First-principles data

- amorphous silicon nitride with excess silicon and 13 at.% incorporated H (SiN:H, simulated as Si₅₂N₅₆H₁₆), reaction Si-H + H2 → Si-H + H2 of one molecule with one Si-H bond, cleavage of one typical 1.48 Å bond between the attacked Si (bonded to 1 H, 3 N) and H (bonded to 1 Si): transition-state theory on r²SCAN+rVV10 (remark: not checked against measurements; the glass is a bond-switching model; other bonds change too; no tunnelling or back reaction) log10(A/s⁻¹) at 25 °C (ZPE term included in A) 11.8, base-10 logarithm of the unimolecular rate constant in s⁻¹ for reaction of the pre-reactive complex at 400 °C -7.3, reaction rate per bond at 400 °C in equilibrium with a gas reservoir at 1 bar (log10 of the value in s⁻¹) -12.0, log10(A/s⁻¹) at 400 °C (ZPE term included in A) 11.6, base-10 logarithm of the unimolecular rate constant in s⁻¹ for reaction of the pre-reactive complex at 900 °C 0.6, reaction rate per bond at 900 °C in equilibrium with a gas reservoir at 1 bar (log10 of the value in s⁻¹) -4.1
- phosphosilicate glass (P/Si molar ratio 0.125, simulated as Si₃₂P₄O₇₄), reaction Si-O + H2S → Si-SH + H-O of one molecule with one Si-O bond, breaking one 1.63 Å bond, chosen for its low saddle-point energy, between an attacked Si with 4 O ligands and a leaving O linking 2 Si at an angle of 127°: transition-state theory on r²SCAN+rVV10 (remark: not checked against measurements; the glass is a bond-switching model; no tunnelling or back reaction) log10(A/s⁻¹) at 900 °C (ZPE term included in A) 12.1
- borosilicate glass (BSG) with 4 B atoms per 15 Si atoms (Si₃₀B₈O₇₂ cell), reaction Si-O + H2 → Si-H + H-O of one molecule with one Si-O bond, at one 1.62 Å bond in a linkage with Si–O–B angle 136°, chosen for a low saddle-point energy, nearest neighbours 4 O for the attacked Si and 1 B plus 1 Si for the leaving O: transition-state theory on r²SCAN+rVV10 (remark: not checked against measurements; the glass is a bond-switching model; no tunnelling or back reaction) log10(A/s⁻¹) at 25 °C (ZPE term included in A) 9.0, base-10 logarithm of the unimolecular rate constant in s⁻¹ for reaction of the pre-reactive complex at 400 °C -9.0, reaction rate per bond at 400 °C in equilibrium with a gas reservoir at 1 bar (log10 of the value in s⁻¹) -11.1, log10(A/s⁻¹) at 400 °C (ZPE term included in A) 9.0, base-10 logarithm of the unimolecular rate constant in s⁻¹ for reaction of the pre-reactive complex at 900 °C -1.4, reaction rate per bond at 900 °C in equilibrium with a gas reservoir at 1 bar (log10 of the value in s⁻¹) -3.6
- a-SiC:H (42 at.% H, Si₄₀C₄₄H₆₀), reaction Si-H + HBr → Si-Br + H2 of one molecule with one Si-H bond, single site chosen for low TS energy, bond length: 1.49 Å, attacked Si coordination: 1 H + 3 C, leaving H coordination: 1 Si: transition-state theory on r²SCAN+rVV10 (remark: not checked against measurements; the glass is a bond-switching model; no tunnelling or back reaction) log10(A/s⁻¹) at 900 °C (ZPE term included in A) 13.1